rhombohedral MnRu3Si4 (space group R3) by DFT-PBEsol -> E_form -0.64 eV atom⁻¹
trigonal SnMoN (space group P-3) by r²SCAN+rVV10 -> atomic volume 19.9 Å³ per atom
Na7LiCa8As8 (space group F-43m) by DFT-HSE06 -> computed energy band gap 2.35 eV
tetragonal Ni2Pd3Cu (space group P4/mmm) by DFT-r2SCAN -> D_calc 10.61 g/cc, energy relative to the most stable decomposition products 43 meV per atom, cohesive energy of the solid 4.26 eV atom⁻¹, total DOS at the Fermi energy 1.15 per eV per atom